| Crystal | System | Functional | Remark | Optical relative permittivity parallel to a | Electronic dielectric constant ε$_{∞}$ along b | Electronic (ion-clamped) permittivity along c |
|---|---|---|---|---|---|---|
| rutile-structured TiO$_{2}$ with 2 aluminum substituted for titanium and 1 missing oxygen atom per 8 formula units | lowest-energy configuration found, (110) film under -1% biaxial strain, space group Cm, ideal rutile axes with a ≤ b | DFT (PBEsol) | the same calculation in PBEsol on the r2SCAN+rVV10 structure missed its lab check | 5.43 | 5.43 | 6.37 |
| perovskite superlattice with SrTiO$_{3}$ and BaZrO$_{3}$ layered parallel to the (111) plane | 3/1 cation-plane stacking, zero stress, P1 symmetry, pseudocubic a ≤ b ≤ c | DFT-LDA | the same calculation in PBEsol on the r2SCAN+rVV10 structure missed its lab check | 5.88 | 5.90 | 5.93 |
| anatase polymorph of TiO$_{2}$ doped substitutionally with 1 In (for Ti) and interstitially with 1 H per 8 formula units | configuration: lowest energy found, stress: zero, space group: Cm, axes: ideal anatase with a ≤ b | DFT-LDA | the same calculation in PBEsol on the r2SCAN+rVV10 structure missed its lab check | 6.62 | 5.92 | 5.82 |
| rutile TiO2 with 1 B for Ti and 1 interstitial H in 8 formula units | lowest arrangement found, stress-free, space group P1, the ideal rutile cell's axes a ≤ b | r2SCAN+rVV10 | not checked against measurements; from finite fields, so perhaps 2-3% low | 5.53 | 5.46 | 6.52 |
| Ruddlesden-Popper Sr3Ti2O7 with 1 Ba for Sr in 2 formula units | stress-free, space group Cmmm, the ideal Ruddlesden-Popper cell's axes a ≤ b | PBEsol on r2SCAN+rVV10 geometries | this method missed its lab check | 5.61 | 5.61 | 5.29 |
| anatase TiO$_{2}$ with 1 Ti replaced by Te in a supercell of 16 formula units | stress-free, space group C2, the ideal anatase cell's axes a ≤ b | PBEsol on r2SCAN+rVV10 geometries | this method missed its lab check; functionals give different space groups | 7.38 | 7.38 | 6.65 |
| rutile-structured TiO$_{2}$ with 2 yttrium substituted for titanium and 1 missing oxygen atom per 8 formula units | lowest-energy configuration sampled, (110) thin film at -2% biaxial epitaxial strain, space group P1, axes referred to ideal rutile with a ≤ b | PBEsol on r2SCAN+rVV10 geometries | this method missed its lab check; for one orientation of the dopants | 5.21 | 5.22 | 5.79 |
| rocksalt-structured MgO/BeO superlattice with (110) interfaces | repeat unit of 2 then 1 cation planes, zero applied stress, space group P21/m, axes a ≤ b of the pseudocubic cell | DFT (PBEsol) | the same calculation in PBEsol on the r2SCAN+rVV10 structure missed its lab check | 3.14 | 3.14 | 3.15 |
| anatase polymorph of TiO$_{2}$ doped substitutionally with 2 In (for Ti) and interstitially with 2 Li per 8 formula units | lowest-energy configuration found, zero stress, space group P1, axes of the ideal anatase cell with a ≤ b | PBEsol on r2SCAN+rVV10 geometries | this method missed its lab check | 5.58 | 5.44 | 5.29 |
| N-doped rutile TiO$_{2}$ (2 N on O sites and 1 O vacancy per 16 formula units) | lowest-energy configuration in the search, zero-stress geometry, symmetry Cm, a ≤ b along the parent rutile axes | DFT (PBEsol) | the same calculation in PBEsol on the r2SCAN+rVV10 structure missed its lab check | 7.02 | 7.02 | 8.49 |
| rutile TiO2 with 1 In for Ti and 1 F for O in 8 formula units | lowest arrangement found, stress-free, space group Cm, the ideal rutile cell's axes a ≤ b | DFT (PBEsol) | the same calculation in PBEsol on the r2SCAN+rVV10 structure missed its lab check | 6.39 | 6.39 | 7.24 |
| TiO$_{2}$ (rutile phase, 8-f.u. supercell, 1 Ti replaced with Sn) | (110) thin film strained to match IrO$_{2}$ in plane, space group P1, a ≤ b in the ideal rutile setting | DFT (PBEsol) | the same calculation in PBEsol on the r2SCAN+rVV10 structure missed its lab check | 6.91 | 6.92 | 7.66 |
| anatase TiO$_{2}$ co-doped with 1 Gd and 1 Ta on Ti sites per 8 formula units | lowest-energy configuration found, zero stress, space group P1, axes of the ideal anatase cell with a ≤ b | PBEsol on r2SCAN+rVV10 geometries | this method missed its lab check | 6.14 | 5.96 | 5.45 |
| rutile-structured TiO$_{2}$ with 2 gallium substituted for titanium and 1 missing oxygen atom per 8 formula units | (101) film strained to lattice-match MoO$_{2}$, minimum-energy configuration among those sampled, P1 space group, ideal rutile coordinate system | PBEsol on r2SCAN+rVV10 geometries | this method missed its lab check; for one orientation of the dopants | 5.43 | 5.89 | 6.75 |
| perovskite-structured SrTiO$_{3}$ | (110) film clamped to the lattice of CaRuO3, space group Imma, pseudocubic axes a ≤ b | DFT-LDA | the same calculation in PBEsol on the r2SCAN+rVV10 structure missed its lab check | 6.38 | 6.38 | 6.34 |
| Bi-doped anatase TiO$_{2}$ with 2 Bi substituting for Ti and 1 oxygen vacancy per 12 formula units | lowest-energy configuration found, zero stress, space group P1, axes of the ideal anatase cell with a ≤ b | DFT (PBEsol) | the same calculation in PBEsol on the r2SCAN+rVV10 structure missed its lab check; the anatase cell is partly reconstructed | 6.10 | 6.21 | 5.83 |
| anatase TiO$_{2}$ with 4 Ti replaced by Zr in a supercell of 8 formula units | space group P21, single quasi-random configuration, relaxed stress-free cell, referred to ideal anatase axes with a ≤ b | DFT-LDA | the same calculation in PBEsol on the r2SCAN+rVV10 structure missed its lab check | 5.63 | 5.63 | 5.15 |
| rs-MgO (16-f.u. supercell, 2 Mg replaced with Be) | (111) epilayer with -2% biaxial strain, single SQS realization, P1 symmetry, pseudocubic lattice constants a ≤ b ≤ c | PBEsol on r2SCAN+rVV10 geometries | this method missed its lab check | 3.16 | 3.16 | 3.18 |
| anatase polymorph of TiO$_{2}$ doped substitutionally with 1 Sc (for Ti) and interstitially with 1 Li per 8 formula units | lowest-energy configuration found, zero stress, space group P1, axes of the ideal anatase cell with a ≤ b | PBEsol on r2SCAN+rVV10 geometries | this method missed its lab check; functionals give different space groups | 6.43 | 6.34 | 5.81 |
| Ba-doped SrTiO$_{3}$ perovskite (1 Ba replacing Sr per 4 f.u.) | P4mm film in (001) orientation, strained -1% along both in-plane directions, a ≤ b in the pseudocubic basis | DFT (PBEsol) | the same calculation in PBEsol on the r2SCAN+rVV10 structure missed its lab check; for one orientation of the dopants; its symmetry isn't settled | 6.28 | 6.28 | 5.78 |
| rutile TiO2 with 2 Ga for Ti and 1 W for Ti in 8 formula units | lowest arrangement found, stress-free, space group C2/m, the ideal rutile cell's axes a ≤ b | DFT-LDA | the same calculation in PBEsol on the r2SCAN+rVV10 structure missed its lab check; its symmetry isn't settled | 6.41 | 6.41 | 7.30 |
| rutile TiO2 with 2 Al for Ti and 1 O vacancy in 16 formula units | lowest arrangement found, (110) film strained 50% of the way to the lattice of MoO2, space group Cm, the ideal rutile cell's axes a ≤ b | DFT (PBEsol) | the same calculation in PBEsol on the r2SCAN+rVV10 structure missed its lab check; the rutile cell can't hold a distortion that may lower it; for one orientation of the dopants | 5.98 | 5.98 | 7.49 |
| rutile TiO$_{2}$ codoped with 1 Sc_Ti and 1 Ta_Ti per 16 f.u. | lowest arrangement found, stress-free, space group Fmm2, the ideal rutile cell's axes a ≤ b | DFT-LDA | the same calculation in PBEsol on the r2SCAN+rVV10 structure missed its lab check | 7.11 | 7.11 | 8.38 |
| TiO$_{2}$ (rutile phase, 8-f.u. supercell, 3 Ti replaced with Te) | one special quasirandom structure, relaxed to zero stress, C2, a ≤ b in the ideal rutile setting | DFT (PBEsol) | the same calculation in PBEsol on the r2SCAN+rVV10 structure missed its lab check | 6.29 | 6.29 | 8.85 |
| anatase TiO$_{2}$ with 3 Ti replaced by Sn in a supercell of 8 formula units | space group P2, single quasi-random configuration, relaxed stress-free cell, referred to ideal anatase axes with a ≤ b | PBEsol on r2SCAN+rVV10 geometries | this method missed its lab check | 5.49 | 5.49 | 5.34 |
| rutile TiO2 with 1 Al for Ti and 1 interstitial H in 8 formula units | lowest arrangement found, (101) film clamped to the lattice of IrO2, space group P1, the ideal rutile cell's axes | DFT (PBEsol) | the same calculation in PBEsol on the r2SCAN+rVV10 structure missed its lab check; for one orientation of the dopants | 6.67 | 6.39 | 7.53 |
| perovskite-type SrTiO$_{3}$ co-doped on the Ti sublattice with 1 Y and 1 Ta per 4 formula units | most stable configuration found, fully relaxed, P1 symmetry, pseudocubic a ≤ b ≤ c | DFT (PBEsol) | the same calculation in PBEsol on the r2SCAN+rVV10 structure missed its lab check | 5.03 | 4.89 | 4.91 |
| rutile-phase TiO$_{2}$ containing 1 B in place of Ti and 1 F in place of O per 8 formula units | most stable of the configurations tested, unstressed P1 structure, axes as in ideal rutile with a ≤ b | PBEsol on r2SCAN+rVV10 geometries | this method missed its lab check | 6.16 | 6.10 | 7.28 |
| Hf-doped SrTiO$_{3}$ perovskite (2 Hf replacing Ti per 8 f.u.) | Cc (No. 9), one stress-free SQS cell, pseudocubic setting with a ≤ b ≤ c | PBEsol on r2SCAN+rVV10 geometries | this method missed its lab check; functionals give different space groups | 5.65 | 5.65 | 5.36 |
| perovskite SrTiO3 with 1 Zr for Ti in 4 formula units | (111) film at +2% biaxial strain, space group P1, pseudocubic axes a ≤ b ≤ c | DFT (PBEsol) | the same calculation in PBEsol on the r2SCAN+rVV10 structure missed its lab check; for one orientation of the dopants | 5.46 | 5.51 | 5.37 |
| rutile-structured TiO$_{2}$ with 2 gallium substituted for titanium and 1 missing oxygen atom per 8 formula units | lowest-energy configuration found, (001) film under -2% biaxial strain, space group Cm, ideal rutile axes with a ≤ b | DFT-LDA | the same calculation in PBEsol on the r2SCAN+rVV10 structure missed its lab check | 6.28 | 6.28 | 7.05 |
| Pb-doped anatase TiO$_{2}$ with 1 Pb substituting for Ti and 1 oxygen vacancy per 12 formula units | lowest-energy configuration found, zero stress, space group P1, axes of the ideal anatase cell with a ≤ b | DFT-LDA | the same calculation in PBEsol on the r2SCAN+rVV10 structure missed its lab check; the anatase cell is partly reconstructed | 6.39 | 6.56 | 5.91 |